First-principles data

We ran PBEsol on GaSb [P3m1] and found that its length of lattice vector a is 4.307 Å and its lattice parameter c is 7.097 Å. We ran PBE on GaAlO3 [Cm] and found that its length of lattice vector a is 12.22 Å, its b lattice parameter is 3.011 Å, its lattice parameter c is 5.772 Å, its ρ is 4.657 g/cc, its mean nearest-neighbor separation is 1.842 Å and its ∠(a, c) of the conventional cell is 103.8 degrees. We ran PBEsol on K_Ba (9-fold site) in Ba4Ti2PtO10 [Cmce] (1 in 8) and found that its length of lattice vector a is 5.727 Å, its b lattice parameter is 13.39 Å, its lattice parameter c is 13.02 Å, its ⟨dNN⟩ (dopant site, 9-fold coordination) is 2.896 Å and its relative change in mean atomic volume is 0.458 %. When P substituting for O (site 3 of 3) in Ta2O5 [Cmmm] (5% P) is calculated with PBE, the length of lattice vector a is 3.822 Å, the b lattice parameter is 14.04 Å, the lattice parameter c is 3.862 Å, the ⟨dNN⟩ (dopant site, 2-fold coordination) is 2.386 Å and the relative change in mean atomic volume is 4.717 %.